First-principles data

Formula & Case & Method & Remark & O 1s binding energy shift in the initial-state approximation, relative to the O mean in the pristine film [eV] & Initial-state O 1s core-level binding energy shift relative to the same atom in the defect-free structure [eV] \\
\hline
InGaZnO$_{4}$ with an amorphous structure & O atom (bonded to 1 In, 1 Ga and 2 Zn; 3.06 Å from the defect) at an O vacancy holding two H (charge +2; as one H on metal and a hydroxyl; the missing O was bonded to 1 In, 1 Ga and 1 Zn; nearest metals Ga at 1.8 Å, In at 2.4 Å, Zn at 2.5 Å, Zn at 3.0 Å and Ga at 3.6 Å) & r2SCAN & not checked against measurements; a learned potential made the glass; without the cell's charged background, about 0.2 eV higher per unit of positive charge; with the core hole its sign may differ & -0.17 & 0.33 \\